Calculated properties

According to PBEsol, a neutral vacant nitrogen site (VN) (site 4 of 4) in MgZnSi2N4 (space group P21, No. 4) (periodic cell with 32 atoms) has a total spin magnetic moment of the cell of 0.999 μB and a largest atomic spin magnetic moment of 0.137 μB.

At the HSE06@PBE level, hafnium replacing zirconium (HfZr) in CaZrO3 (space group P3m1, No. 156) ((0001) biaxial strain ε∥ = +2% (ordered-cell indexing), 1 of 6 sublattice sites) shows a computed maximum bandgap in the neighbourhood of the Fermi energy of 5.474 eV and a computed energy gap between occupied and unoccupied states of 5.474 eV.

At the PBEsol level, HInO2 (100) (space group Pmn21, No. 31) (8.2 Å thick layer) shows a distance between the top and bottom atomic planes of the slab of 6.857 Å and a min. internuclear distance of 1.058 Å.

At the LDA level, a free-standing 2D crystal of 2H-WTe2 (3 ML) shows an EA of 3.97 eV.

At the PBEsol level, Cd2P3Cl (001) (space group C2/c, No. 15) (11.3 Å thick layer) shows an EA of 4.98 eV.

According to PBEsol, WGeSi (100) (space group I4mm, No. 107) (4.9 Å thick layer) has a D(E) averaged from about 0.2 eV below to about 0.2 eV above EF of 0.480 states/eV per atom.

At the PBE level, the neutral nitrogen self-interstitial (N(i)) in ordered Ge0.5Si2.5N4 (space group Pm, No. 6) (periodic cell with 28 atoms) shows a total spin magnetic moment of the cell of 1 μB.

At the PBEsol level, zinc replacing aluminum (ZnAl) (next to 6 Al, 3 Ta and 3 Ti) in Ti5TaAl2C4 (space group P3m1, No. 156) (12.5% Zn-doped) shows an a-axis lattice constant of 3.066 Å, a unit cell dimension c of 18.47 Å, an average of the 12 shortest interatomic distances from the doping site of 2.962 Å and a change in average atomic volume of -0.027 %.